DFT results

crystal; space group; method; surface energy γ [J/m²]; experimental value
zinc telluride(10-10) slab; P6_422; r2SCAN+rVV10; 0.4; ZnTe (F-43m): surface energy = 0.56 J/m² ((110) face, fracture energy, fracture experiments)
trisodium orthovanadate(010) slab; Pmn2_1; r2SCAN meta-GGA; 0.4; -
aluminium monosulfide(11-20) slab; R3m; r2SCAN meta-GGA; 0.9; -
Zr3GeC(130) slab; Cmcm; r2SCAN meta-GGA; 1.7; -